Formula, Case, Functional, Remark, Result
clean W(110) surface, "reaction Si2Cl6 → Si(SiCl3)Cl2* + Cl* at a full inhibitor layer of (dimethylamino)trimethylsilane (bound by SiMe3(NMe2) → SiC5H14N* + ½ H2; 2.0 per nm²), less one molecule per cell,, at a gas pressure of 10 Pa, in a 1.48 nm² simulation cell", transition-state theory on optB88-vdW//r2SCAN+rVV10, not checked against measurements; an unconfirmed saddle; other bonds change too; with estimated vibrations, log10(k_rev/s⁻¹) at 400 °C -0.6; log10 of the reactive sticking coefficient at 400 °C 0.0
"TiN (100), bare", "reaction [C4H10O3P]* + Mo(cht)(CO)3 → [C4H10O3P]Mo(cht)(CO)2* + CO (Mo(cht)(CO)3 = tricarbonyl(cycloheptatriene)molybdenum) at a full inhibitor layer of butylphosphonic acid (bound by BuPO3H2 → PC4H10O3* + ½ H2; 5.6 per nm²), less one molecule per cell,, at a gas pressure of 10 Pa, in a 1.78 nm² simulation cell", transition-state theory on rev-vdW-DF2//r2SCAN+rVV10, not checked against measurements; a higher saddle may lie on the way; a spectator ligand has slipped on or left its metal; with estimated vibrations, log10(k_rev/s⁻¹) at 250 °C 8.9; log10 of the reactive sticking coefficient at 250 °C -39.7